Task: estimate the TASK result for a near-interface V_As at the cation-terminated In0.5Ga0.5As(001)/Al2O3 interface (depth 7.9 Å in In0.5Ga0.5As from interface 1, upper cation-terminated In0.5Ga0.5As(001)/Al2O3 interface) (remark: one site in one model; the same calculation in HSE06 missed its lab check).
Answer: Fermi level position above the In0.5Ga0.5As VBM where the stable charge state changes between +1 and -1 0.63 eV